First-principles data

K3TaSe2S2 (Fmm2)
functional: r2SCAN+rVV10
lowest zone-center optical phonon frequency: 61 cm⁻¹
highest phonon frequency at Γ with the non-analytical term correction: 445 cm⁻¹

I₂O₅ (P2₁/c, monoclinic)
functional: r2SCAN+D4
lowest zone-center optical phonon frequency: 40 cm⁻¹
highest phonon frequency at Γ with the non-analytical term correction: 849 cm⁻¹
minimum principal static dielectric constant ε_s,min: 9.49

RbTaOCl₄ (C2, monoclinic)
functional: r2SCAN+rVV10
lowest zone-center optical phonon frequency: 47 cm⁻¹
highest phonon frequency at Γ with the non-analytical term correction: 783 cm⁻¹
average frequency of the IR-active modes: 155 cm⁻¹

Li₂ThP₂ (P3̄m1, trigonal)
functional: r2SCAN+rVV10
lowest zone-center optical phonon frequency: 161 cm⁻¹
highest phonon frequency at Γ with the non-analytical term correction: 435 cm⁻¹
average frequency of the IR-active modes: 188 cm⁻¹

SrSb2S4 (R-3m)
functional: r2SCAN+rVV10
lowest zone-center optical phonon frequency: 30 cm⁻¹
highest phonon frequency at Γ with the non-analytical term correction: 298 cm⁻¹
average frequency of the IR-active modes: 57 cm⁻¹

spinel ZnIn₂S₄
functional: r2SCAN+rVV10
lowest zone-center optical phonon frequency: 52 cm⁻¹
maximum vibrational wavenumber: 363 cm⁻¹

stibioclaudetite (SbAsO₃)
functional: r2SCAN+D4
lowest zone-center optical phonon frequency: 36 cm⁻¹
highest phonon frequency at Γ with the non-analytical term correction: 814 cm⁻¹
minimum principal static dielectric constant ε_s,min: 7.12

ZnGaSbTe (R3m)
functional: r2SCAN+rVV10
lowest zone-center optical phonon frequency: 43 cm⁻¹
maximum vibrational wavenumber: 236 cm⁻¹

NaLi₃I₄ (R3̄m, rhombohedral)
functional: r2SCAN+rVV10
lowest zone-center optical phonon frequency: 37 cm⁻¹
highest phonon frequency at Γ with the non-analytical term correction: 299 cm⁻¹

LaAg(IO3)4 (Cc)
functional: r2SCAN+rVV10
lowest zone-center optical phonon frequency: 32 cm⁻¹
highest phonon frequency at Γ with the non-analytical term correction: 844 cm⁻¹
minimum principal static dielectric constant ε_s,min: 10.68

LiMgSb (Pnma)
functional: r2SCAN+rVV10
lowest zone-center optical phonon frequency: 29 cm⁻¹
highest phonon frequency at Γ with the non-analytical term correction: 319 cm⁻¹

Rb₃GeS₃ (C2/m, monoclinic)
functional: r2SCAN+rVV10
lowest zone-center optical phonon frequency: 43 cm⁻¹
highest phonon frequency at Γ with the non-analytical term correction: 403 cm⁻¹

GeSe (Cmcm, orthorhombic)
functional: r2SCAN+rVV10
lowest zone-center optical phonon frequency: -119 cm⁻¹
highest phonon frequency at Γ with the non-analytical term correction: 235 cm⁻¹

Ca₂MgP₂ (Pnma, orthorhombic)
functional: r2SCAN+rVV10
lowest zone-center optical phonon frequency: 62 cm⁻¹
highest phonon frequency at Γ with the non-analytical term correction: 411 cm⁻¹

LaAu₂In₂ (I4/mmm, tetragonal)
functional: PBEsol
lowest zone-center optical phonon frequency: 42 cm⁻¹
ω_max(Γ) without LO-TO splitting: 157 cm⁻¹
in-phase vibration frequency of La and its periodic replicas: 71 cm⁻¹

PbICl (Pnma, orthorhombic)
functional: r2SCAN+rVV10
lowest zone-center optical phonon frequency: 14 cm⁻¹
highest phonon frequency at Γ with the non-analytical term correction: 205 cm⁻¹
average frequency of the IR-active modes: 36 cm⁻¹

K₄CdSb₂ (R3̄m, rhombohedral)
functional: r2SCAN+rVV10
lowest zone-center optical phonon frequency: 26 cm⁻¹
highest phonon frequency at Γ with the non-analytical term correction: 232 cm⁻¹

In3Te4Cl (Cm)
functional: r2SCAN+rVV10
lowest zone-center optical phonon frequency: 25 cm⁻¹
highest phonon frequency at Γ with the non-analytical term correction: 331 cm⁻¹

Na2CdSe2 (P3m1)
functional: r2SCAN+rVV10
lowest zone-center optical phonon frequency: 70 cm⁻¹
maximum vibrational wavenumber: 265 cm⁻¹

NaLiZnCl₄ (Pc, monoclinic)
functional: r2SCAN+rVV10
lowest zone-center optical phonon frequency: 46 cm⁻¹
highest phonon frequency at Γ with the non-analytical term correction: 409 cm⁻¹
average frequency of the IR-active modes: 156 cm⁻¹

TlSbO₃ (P3̄1c, trigonal)
functional: r2SCAN+rVV10
lowest zone-center optical phonon frequency: 28 cm⁻¹
highest phonon frequency at Γ with the non-analytical term correction: 663 cm⁻¹
minimum principal static dielectric constant ε_s,min: 10.27

LiNiIrH7 (R3m)
functional: PBEsol
lowest zone-center optical phonon frequency: -135 cm⁻¹
ω_max(Γ) without LO-TO splitting: 2176 cm⁻¹

BaPbCl₄ (P2₁/m, monoclinic)
functional: r2SCAN+rVV10
lowest zone-center optical phonon frequency: 23 cm⁻¹
highest phonon frequency at Γ with the non-analytical term correction: 228 cm⁻¹
average frequency of the IR-active modes: 39 cm⁻¹

IrI₂Cl (C2/m, monoclinic)
functional: r2SCAN+rVV10
lowest zone-center optical phonon frequency: 56 cm⁻¹
highest phonon frequency at Γ with the non-analytical term correction: 289 cm⁻¹

Ga₂I₃ (R3̄, rhombohedral)
functional: r2SCAN+rVV10
lowest zone-center optical phonon frequency: 32 cm⁻¹
highest phonon frequency at Γ with the non-analytical term correction: 287 cm⁻¹
minimum principal static dielectric constant ε_s,min: 6.13

CsPbClF2 (I4mm)
functional: r2SCAN+rVV10
lowest zone-center optical phonon frequency: 48 cm⁻¹
highest phonon frequency at Γ with the non-analytical term correction: 350 cm⁻¹
average frequency of the IR-active modes: 76 cm⁻¹

Ba(BF₄)₂ (C2/m, monoclinic)
functional: r2SCAN+rVV10
lowest zone-center optical phonon frequency: 63 cm⁻¹
highest phonon frequency at Γ with the non-analytical term correction: 1223 cm⁻¹

delafossite AgTaN2 (R-3m)
functional: r2SCAN+rVV10
lowest zone-center optical phonon frequency: 55 cm⁻¹
highest phonon frequency at Γ with the non-analytical term correction: 756 cm⁻¹

Na₂O₂ (Immm, orthorhombic)
functional: r2SCAN+rVV10
lowest zone-center optical phonon frequency: 215 cm⁻¹
highest phonon frequency at Γ with the non-analytical term correction: 858 cm⁻¹

Cs₂HfP₂ (Ibam, orthorhombic)
functional: r2SCAN+rVV10
lowest zone-center optical phonon frequency: 41 cm⁻¹
highest phonon frequency at Γ with the non-analytical term correction: 350 cm⁻¹

Na₃SCl (R3c, rhombohedral)
functional: r2SCAN+rVV10
lowest zone-center optical phonon frequency: 95 cm⁻¹
highest phonon frequency at Γ with the non-analytical term correction: 318 cm⁻¹
average frequency of the IR-active modes: 145 cm⁻¹

TlCaCl₃ (Pnma, orthorhombic)
functional: r2SCAN+rVV10
lowest zone-center optical phonon frequency: 29 cm⁻¹
highest phonon frequency at Γ with the non-analytical term correction: 309 cm⁻¹
1/ε_∞ − 1/ε_0: 0.225